rhombohedral Cd2BiCl [R3m, rhombohedral] by DFT-PBEsol → wavenumber of the lowest-lying optical phonon at the Brillouin zone centre (negative if imaginary) 15.32 1/cm
TiS2, sheet by PET-OMat-S (machine-learned potential) → wavenumber of the lowest-lying optical phonon at the Brillouin zone centre (negative if imaginary) 54.28 1/cm
monoclinic InAl3BAs5 [Cm, monoclinic] by MACE-MPA-0 (machine-learned potential) → wavenumber of the lowest-lying optical phonon at the Brillouin zone centre (negative if imaginary) 62.16 1/cm
orthorhombic Lu2ZnGe2 [Immm, orthorhombic] by MACE-MPA-0 (machine-learned potential) → wavenumber of the lowest-lying optical phonon at the Brillouin zone centre (negative if imaginary) 75.60 1/cm
C18H16N2O4 [P-1], at 3 GPa by r2SCAN+D3(BJ) → wavenumber of the lowest-lying optical phonon at the Brillouin zone centre (negative if imaginary) 74.76 1/cm
trigonal C6H16ClN [P31c, trigonal], at 0.5 GPa by rVV10 → wavenumber of the lowest-lying optical phonon at the Brillouin zone centre (negative if imaginary) 54.02 1/cm
tetragonal HfAgSi2 [P4/nmm, tetragonal] by HISS → wavenumber of the lowest-lying optical phonon at the Brillouin zone centre (negative if imaginary) 64.78 1/cm
orthorhombic Ru2Co3Ag3 [Pmm2, orthorhombic] by SevenNet-l3i5 (machine-learned potential) → wavenumber of the lowest-lying optical phonon at the Brillouin zone centre (negative if imaginary) 52.75 1/cm
tetragonal NbCo6Mo [P4/mmm, tetragonal] by SevenNet-l3i5 (machine-learned potential) → wavenumber of the lowest-lying optical phonon at the Brillouin zone centre (negative if imaginary) 29.54 1/cm
tetragonal Mn4FeIr3 [I4/mmm, tetragonal] by DFT-PBEsol → wavenumber of the lowest-lying optical phonon at the Brillouin zone centre (negative if imaginary) 121.7 1/cm
tetragonal ordered CdS0.8Te0.2 [I-4, tetragonal] by SevenNet-0 (machine-learned potential) → wavenumber of the lowest-lying optical phonon at the Brillouin zone centre (negative if imaginary) 41.76 1/cm
orthorhombic HfCo5 [Cmmm, orthorhombic] by PET-OMat-S (machine-learned potential) → wavenumber of the lowest-lying optical phonon at the Brillouin zone centre (negative if imaginary) 103.8 1/cm